Calculated properties

We ran r²SCAN on TiVMoN3 in R3, rhombohedral (anion: N) and found that its ΔE_hydrolysis (to NH3) is -1.01 eV per H₂O.
When Ti13Sn8N7 in R-3m, rhombohedral (anion: N) is calculated with r²SCAN, the ΔE_hydrolysis (to NH3) is -1.79 eV per H₂O.